| compound | space group | case | method | remark | result | measured |
|---|---|---|---|---|---|---|
| anti-K2NiF4-type Ca4Bi2O | - | Cu interstitial (Cu_{i}) | the study of a defect (r²SCAN+rVV10, against HSE06's band edges) | - | defect formation enthalpy at mid-gap E_F under the growth conditions most favourable to the defect 1.07 eV; ΔE_f of the interstitial (E_F at mid-gap, μ of the pure element) 1.07 eV | - |
| AlSb | #216 | - | DFT-HSE06 | - | calculated E_g (direct) 2.25 eV; calculated fundamental gap including spin–orbit effects 1.55 eV; theoretical density 4.20 g/cm³; energy relative to competing phases -289 meV/atom | smallest direct gap 2.22 eV (300 K), band gap 1.6 eV (300 K), density 4.26 g/cm³ (300 K) |
| AuAl15Bi8As8 | C2 | - | r²SCAN+rVV10 | - | shear modulus 25 GPa; Young's modulus 65 GPa | - |
| La28FePd11 | #8 | - | DFT-r2SCAN | - | formation energy from the elements -0.47 eV atom⁻¹ | - |
| Ba6Mg23(111) surface | #225 | slab: large | RPBE | - | chlorine adsorption energy calculated with the RPBE functional -2.85 eV; *OH adsorption energy ΔE from RPBE -1.88 eV; difference in adsorption energy (Cl minus OH) calculated with the RPBE functional -0.97 eV | - |
| MgHg2Cd2Te5 | #119 | - | r²SCAN+rVV10 | - | formation energy from the elements -0.47 eV atom⁻¹ | - |
| MnSb2O4 | P42/mbc | - | r²SCAN+U | - | volume 16.5 Å3/atom | - |
| cubic TiS2(100) surface | - | - | DFT-r2SCAN | on (100), nearest to S and Ti | dissociation barrier of adsorbed H2 (r2SCAN) 0.94 eV; r2SCAN H2(g) dissociative chemisorption barrier 0.83 eV; DFT-r2SCAN energy of side-by-side H2 dissociation products 0.72 eV; r2SCAN transition-state energy for H2 dissociation 0.83 eV | - |
| Ba3TaAs3O | #62 | substitutional Ge impurity at the Ta site (Ge_{Ta}) | the study of a defect (r²SCAN+rVV10, against HSE06's band edges, with one trapped carrier's self-interaction removed) | - | defect formation enthalpy at mid-gap E_F under the growth conditions most favourable to the defect 1.14 eV; defect formation energy at mid-gap on the lowest-energy site under the most favorable growth conditions 1.14 eV | - |
| α-Bi2Mo3O12 | - | substitutional Sr impurity at the Bi site (Sr_{Bi}) | the study of a defect (r²SCAN, against HSE06's band edges) | - | defect formation enthalpy at mid-gap E_F under the growth conditions most favourable to the defect 0.77 eV | - |
| K2TeO3(0001) surface | #147 | - | HSE06, as a correction to r²SCAN | - | HSE06 ionization potential 4.72 eV; HSE06 electron affinity -0.04 eV | - |
| CdZnSi2As4(103) surface | #82 | - | DFT-r2SCAN | may be polar | E_surf 0.79 J/m^2 | - |
| VS3 | P21/m | - | r²SCAN+rVV10 | - | elongation of the Wulff shape 2.12; equilibrium morphology flatness 1.8; relative area of the most exposed facet family in the Wulff construction 50 %; weighted surface energy γ̄ (Wulff shape) 0.32 J/m^2; E_f of a 5 nm nanoparticle -0.732 eV atom⁻¹ | - |
| In6TeO12 | R-3 | - | DFT-r2SCAN | - | volume 12.3 Å3/atom | - |
| CaAs2P | P-1 | - | the study of doping limits (r²SCAN+rVV10, against HSE06's band edges) | - | n-type doping limit below the conduction band minimum -0.67 eV; lowest Fermi level attainable by p-type doping, referenced to the VBM -1.29 eV; larger of the n-type and p-type doping limits -0.67 eV | - |
| Pd4Zn(0001) surface | #166 | - | DFT-r2SCAN | - | E_surf 1.36 J/m^2 | - |